Ta₂TiMoC₂ [#156], manganese-on-titanium substitution, 1 of 4 replaced / SevenNet-0 (machine-learned potential) / substitution energy: 1.72 eV
1T-PtTe₂, arsenic-on-tellurium substitution, 1 of 18 replaced / PBEsol / substitution energy: 0.24 eV
ordered Sc₀.₅In₀.₅N [#31], oxygen-on-nitrogen substitution (next to 1 In and 3 Sc), 1 of 16 replaced / AM05 (remark: doubtful: it includes the strain energy of another functional's geometry) / substitution energy: -2.16 eV
Cd₂HgSeTe₂ [#156], bismuth-on-selenium substitution, 1 of 4 replaced / MACE-MPA-0 (machine-learned potential) / substitution energy: 1.58 eV
BaAlSi [P-6m2], Sr substituting for Ba, 1 in 8 / optB88-vdW (remark: doubtful: it includes the strain energy of another functional's geometry) / substitution energy: 0.07 eV
ordered Ge₀.₇₅Si₀.₂₅ [#160], aluminum-on-germanium substitution (next to 4 Ge), 1 of 21 replaced / PBE (remark: doubtful) / substitution energy: 0.41 eV
VRuN [#119], selenium-on-nitrogen substitution (next to 2 Ru and 4 V), 1 of 10 replaced / r²SCAN / substitution energy: 2.84 eV
C2As2Te [P-3m1], Se substituting for Te, 1 in 7 / r2SCAN+D3(BJ) (remark: doubtful) / substitution energy: -0.26 eV
MnGeO₃ ilmenite, boron-on-germanium substitution, 1 of 8 replaced / PBEsol / substitution energy: -0.55 eV
vacancy-ordered double perovskite Cs₂TiCl₆, sulfur-on-chlorine substitution, 1 of 24 replaced / LDA / substitution energy: 3.00 eV
TiRuTe [#216], antimony-on-tellurium substitution, 1 of 8 replaced / r²SCAN / substitution energy: 0.46 eV
IrCuAl₄ [#166], platinum-on-iridium substitution, 1 of 4 replaced / PET-OMat-S (machine-learned potential) / substitution energy: -0.51 eV
zinc-blende GaAs, germanium-on-arsenic substitution, 1 of 16 replaced / PET-OMAD-S (machine-learned potential) / substitution energy: 0.96 eV
ordered W₀.₇₅Mo₀.₂₅Si₂ [#65], arsenic-on-silicon substitution (next to 1 Mo, 5 Si and 4 W), 1 of 24 replaced / PBE / substitution energy: 1.24 eV
Zn₂SiO₄ [#122], boron-on-silicon substitution, 1 of 4 replaced / LDA / substitution energy: 3.33 eV
CuNiS₂ [#156], platinum-on-nickel substitution (site 3 of 3), 1 of 9 replaced / r²SCAN (remark: doubtful: it includes the strain energy of another functional's geometry) / substitution energy: 0.44 eV
ordered W₀.₅Mo₀.₅Se₂ [#187], tantalum-on-molybdenum substitution, 1 of 4 replaced / LDA / substitution energy: -0.25 eV
ordered Si₀.₅Ge₀.₅ [#156], arsenic-on-germanium substitution (site 3 of 6), 1 of 18 replaced / LDA / substitution energy: 0.49 eV
ordered Si₀.₅Sn₀.₅ [#166], aluminum-on-silicon substitution, 1 of 14 replaced / PBEsol / substitution energy: 0.44 eV
SrGaAl₂As [#156], cadmium-on-gallium substitution, 1 of 6 replaced / SCAN (remark: doubtful: it includes the strain energy of another functional's geometry) / substitution energy: 1.08 eV
Na3OCl [Pm-3m], Te substituting for Cl, 1 in 8 / r2SCAN+D4 / substitution energy: 3.05 eV
CdMgSSe [#25], arsenic-on-sulfur substitution, 1 of 8 replaced / LDA (remark: doubtful: it includes the strain energy of another functional's geometry) / substitution energy: 2.84 eV
ordered Mg₀.₅Zn₀.₅Se [#156], iodine-on-selenium substitution (site 2 of 6), 1 of 18 replaced / PET-OMat-S (machine-learned potential) / substitution energy: 1.45 eV
ordered Mg₀.₂₅Zn₀.₇₅O [#156], lanthanum-on-magnesium substitution, 1 of 4 replaced / PBEsol / substitution energy: 0.28 eV
WGe₂ [#139], aluminum-on-germanium substitution, 1 of 18 replaced / PBE / substitution energy: -0.65 eV
Co₃NiSi₈ [#221], ruthenium-on-nickel substitution, 1 of 4 replaced / r²SCAN (remark: doubtful: it includes the strain energy of another functional's geometry) / substitution energy: 0.75 eV
CoNiB [Ima2], Fe substituting for Ni, 1 in 8 / PBEsol / substitution energy: -0.06 eV
B2 RuAl, gold-on-ruthenium substitution, 1 of 16 replaced / LAK (remark: doubtful: it includes the strain energy of another functional's geometry) / substitution energy: 0.00 eV
ordered Ge₀.₂₅Si₀.₇₅ [#148], antimony-on-germanium substitution, 1 of 8 replaced / TPSS (remark: doubtful: it includes the strain energy of another functional's geometry) / substitution energy: 0.55 eV
MgCdPI [#156], arsenic-on-phosphorus substitution, at a (0001) biaxial strain of -1% (ordered structure's axes), site fraction 1/9 / PBE / substitution energy: 0.10 eV
Nb5C2N3 [Cm], Ta substituting for Nb (site 3 of 5), 1 in 15 / AM05 (remark: doubtful: it includes the strain energy of another functional's geometry) / substitution energy: -0.03 eV
InGa₄P₂As₃ [#160], germanium-on-indium substitution, 1 of 4 replaced / PET-OMat-S+D3(BJ) (machine-learned potential) / substitution energy: 0.26 eV